Calculated properties

CuCeSi2 (Cmcm, orthorhombic) by r²SCAN -> heat of formation -0.6 eV per atom
RbLiMoO4 (lithium rubidium molybdate) (P6_3, hexagonal) by GGA-PBE -> heat of formation -2.2 eV per atom
PdBa2O3 (Immm, orthorhombic) by HSE -> heat of formation -2.0 eV per atom
SrY2O4 (Fd-3m) by r2SCAN+U -> heat of formation -3.7 eV per atom
FeCuCa2N2 (P4_2/mcm, tetragonal) by r²SCAN -> heat of formation -0.7 eV per atom
InRhO3 (Pnma) by r2SCAN+rVV10 -> heat of formation -1.4 eV per atom
ZrLaSbO6 (P312, trigonal) by r²SCAN -> heat of formation -2.9 eV per atom
Heusler Pd2HoSb by r²SCAN -> heat of formation -0.9 eV per atom